CeRh2Ge2 [I4/mmm, no. 139], (100)-oriented surface, 4.1 Å slab / EV93 (remark: doubtful) / spin polarisation near the Fermi level: 65.91 % / largest spin moment on one atom: 0.576 μB
CaMnRuSi2 [I-4m2, no. 119], (100)-oriented surface, 6.0 Å slab / r2SCAN (remark: doubtful) / spin polarisation near the Fermi level: -12.23 %
SrSc2FeO6 [R-3, no. 148], Fe-site Ru, 1 in every 4 substituted / PBEsol / spin polarisation near the Fermi level: -46.18 %
PdAl [P213, no. 198], Pd-site vanadium, 3.12% V doping / r2SCAN / spin polarisation near the Fermi level: 7.79 % / net spin moment of the cell: 3.328 μB / largest spin moment on one atom: 2.531 μB
Mn3Co [Fm-3m], (110) surface, 6.0 Å film / r2SCAN (remark: doubtful) / spin polarisation near the Fermi level: -28.00 %
Fe2PtPdNi2 [P4/mmm, no. 123], (110)-oriented surface, 5.6 Å slab / HISS (remark: doubtful) / spin polarisation near the Fermi level: -16.94 %
MnFeBr4 [R-3m], neutral Br vacancy (next to 3 Fe), 24-atom cell / LDA / spin polarisation near the Fermi level: -99.99 % / net spin moment of the cell: 35 μB / largest spin moment on one atom: 4.753 μB
gadolinium nickelate [R-3c, no. 167], Gd-site Ti, 1 in every 8 substituted / r2SCAN / spin polarisation near the Fermi level: 97.59 % / net spin moment of the cell: 58 μB / largest spin moment on one atom: 6.759 μB
CoCu5Al4 [C2/m], (010) surface, 7.9 Å film / PBEsol (remark: doubtful) / spin polarisation near the Fermi level: -17.01 %
Nb2WVS8 [Pmm2, no. 25], neutral vanadium on the Nb site (site 2 of 2), supercell of 24 atoms / r2SCAN / spin polarisation near the Fermi level: -32.98 % / largest spin moment on one atom: 1.336 μB
Sr2TiRuO6 [Fm-3m] / r2SCAN+rVV10 / spin polarisation near the Fermi level: -98.35 % / largest spin moment on one atom: 1.248 μB
TiNb2Mn3 [P4/mmm], (110) surface, 4.2 Å film / PBEsol (remark: doubtful) / spin polarisation near the Fermi level: -27.75 %
Fe3PtNi2 [P4/mmm, no. 123], (110)-oriented surface, 5.5 Å slab / LDA (remark: doubtful) / spin polarisation near the Fermi level: -60.06 %
Hf5MnRh4 [P4/mmm, no. 123], (110)-oriented surface, 9.0 Å slab / r2SCAN+rVV10 / spin polarisation near the Fermi level: 1.50 % / largest spin moment on one atom: 3.601 μB
Pt7Cu [Fm-3m, no. 225], Cu-site Fe, 1 in every 4 substituted / PBEsol / spin polarisation near the Fermi level: -5.73 % / largest spin moment on one atom: 3.385 μB
MnFe2Ni3 [P4/nmm, no. 129], (100)-oriented surface, 3.5 Å slab / LDA (remark: doubtful) / spin polarisation near the Fermi level: -56.20 %
ScVF6 [Fm-3m, no. 225], neutral Sc on the vanadium site, supercell of 32 atoms / TM / spin polarisation near the Fermi level: 100 % / net spin moment of the cell: 5.997 μB / largest spin moment on one atom: 1.827 μB
Ba3Hf2VO9 [P-3m1, no. 164], neutral vanadium on the Hf site, supercell of 30 atoms / PBEsol / spin polarisation near the Fermi level: 80.08 % / net spin moment of the cell: 3 μB / largest spin moment on one atom: 0.913 μB
FePt2 [I41/amd, no. 141], (001)-oriented surface, 11.5 Å slab / HISS (remark: doubtful) / spin polarisation near the Fermi level: 0.30 %
Heusler FeCo2Ge [Fm-3m], Cu substituting for Fe, 1 in 8 / r2SCAN (remark: doubtful) / spin polarisation near the Fermi level: 22.74 %
Mg2TiAu3 [P4/mmm], (110) surface, 8.9 Å film / PBEsol (remark: doubtful) / spin polarisation near the Fermi level: 2.06 %
VSnO2 [R-3m, no. 166], (11-20)-oriented surface, 7.6 Å slab / r2SCAN (remark: doubtful) / spin polarisation near the Fermi level: 71.37 %
Sc4FeCo3 [I4/mmm], (100) surface, 8.7 Å film / r2SCAN (remark: doubtful) / spin polarisation near the Fermi level: -39.26 %
Ba2Cu2CoO2S2 [I4/mmm, no. 139] / PBEsol (remark: doubtful) / spin polarisation near the Fermi level: -54.13 %
ScIrCoGa [F-43m, no. 216], (110)-oriented surface, 10.7 Å slab / BEEF-vdW (remark: doubtful) / spin polarisation near the Fermi level: -20.32 %
Mo4Ni3 [Cmmm], Fe substituting for Mo (15-fold site), 1 in 16 / LDA / spin polarisation near the Fermi level: -4.65 % / net spin moment of the cell: 2.156 μB / largest spin moment on one atom: 2.043 μB
Mo3Co2PtAl2 [Pm], neutral Al-on-Mo antisite (site 3 of 3), 32-atom cell / r2SCAN / spin polarisation near the Fermi level: -14.22 % / largest spin moment on one atom: 1.880 μB
NiAg2Cu5 [R3m, no. 160], Ag-site Cd (next to 6 Ag and 6 Cu), 25% Cd doping / PBEsol (remark: doubtful) / spin polarisation near the Fermi level: -5.77 % / net spin moment of the cell: 0.181 μB / largest spin moment on one atom: 0.111 μB
Ti2TaCo3 [P4/mmm, no. 123], Ti-site Mg, 1 in every 8 substituted / PBEsol (remark: doubtful: the cells may be in different spin or electronic states, so their differences needn't come from the stated change) / spin polarisation near the Fermi level: 0.80 % / net spin moment of the cell: 0.434 μB / largest spin moment on one atom: 0.305 μB
Fe7Co [I4/mmm, no. 139], (100)-oriented surface, 9.9 Å slab / HSE06 (remark: doubtful) / spin polarisation near the Fermi level: -56.39 %
Sc3Ir2Co [P-3m1, no. 164], Sc-site Zr (next to 1 Co and 7 Ir), 16.7% Zr doping / r2SCAN (remark: doubtful: the average over energy may be far from the value at the Fermi level itself, and can even change the other way) / spin polarisation near the Fermi level: 41.36 %
Ir3Co4 [P-1, no. 2] / HSE06 (remark: doubtful: the cells may be in different spin or electronic states, so their differences needn't come from the stated change) / spin polarisation near the Fermi level: 16.69 % / largest spin moment on one atom: 2.139 μB